| compound | space group | method | result |
|---|---|---|---|
| cubic perovskite YRh3B | - | DFT (r2SCAN) | magnetisation 0.086 T; spin polarisation at Fermi level 3 % |
| RbLiF2 | C2/c | DFT (r2SCAN) | electrons per atom (filled shells, Rb 4p) 6.0; band centre from the valence band top (filled shells, Rb 4p) -7.18 eV; electrons per atom (filled shells, F 2p) 5.9; band centre from the valence band top (filled shells, F 2p) -0.61 eV |
| hexagonal MgNi3Ga2 | P6/mmm, hexagonal | DFT (r2SCAN) | reflectance (450 nm) 49 %; reflectance (550 nm) 56 %; reflectance (633 nm) 61 %; reflectance (650 nm) 62 % |
| cubic PtAlSn | F-43m, cubic | DFT (r2SCAN) | colour CIELAB (L*) 62; colour CIELAB (a*) 21; colour CIELAB (b*) -9; colour CIELAB (C*) 23 |
| Hf3Pd4Ge2Si2 | Immm | DFT (r2SCAN) | formation energy -0.79 eV/atom |
| AuCu3-type YbTl3 | - | DFT (r2SCAN) | reflectance (450 nm) 77 %; reflectance (550 nm) 84 %; reflectance (633 nm) 87 %; reflectance (650 nm) 87 % |
| Nb2BSb | P63/mmc | DFT (r2SCAN) | colour CIELAB (L*) 75; colour CIELAB (a*) -1; colour CIELAB (b*) 2; colour CIELAB (C*) 2 |
| monoclinic Pd2PtSn4 | C2/m, monoclinic | DFT (r2SCAN) | absorption of a small sphere in water (400 to 700 nm) 16 μm²/μm³; absorption of a small sphere in water (700 to 1350 nm) 3.8 μm²/μm³ |